DFT-PBE gives tetragonal AlAsO4 (No. 82) (+0.8% (001) biaxial strain) an energy difference ΔE with respect to the unstrained lattice of 0.221 meV/atom and a mean in-plane normal stress in the tension-positive convention of 0.273 GPa. PET-OMAD-S (machine-learned potential) gives tetragonal Cu2CdGeTe4 (No. 82) (+1.5% (110) biaxial strain) an energy difference ΔE with respect to the unstrained lattice of 3.380 meV/atom and a mean in-plane normal stress in the tension-positive convention of 1.263 GPa. PET-OMat-S (machine-learned potential) predicts that monoclinic ordered NiGe0.375Si0.625 (No. 6) (-2.25% (001) biaxial strain) has an energy difference ΔE with respect to the unstrained lattice of 9.267 meV/atom and a mean in-plane normal stress in the tension-positive convention of -5.318 GPa. PET-MAD-S 1.6 (machine-learned potential) predicts that NbP (I41md) (-3% biaxial strain in the (001) plane) has an energy difference ΔE with respect to the unstrained lattice of 30.11 meV/atom and a mean in-plane normal stress in the tension-positive convention of -10.61 GPa.